NaCu₄SeS₃ (space group P3m1) was studied in PBEsol, where its enthalpy of formation equals -0.39 eV/atom.
Within PET-OMat-S (machine-learned potential), the ScPtNiSn (110) surface (space group F4̄3m) (9.0 Å film) is found to have a surface energy per unit area of 0.97 J m-2.
Within PBEsol, Si-site Ir (Ir_Si) in TaSi₂ (space group P3₂12) (1 in 18) is found to have a substitution energy of 1.26 eV.
the tetragonal double perovskite Sr₂ZnWO₆ (100) surface (8.3 Å film) was studied in HSE06, where its calculated smallest direct gap equals 3.848 eV.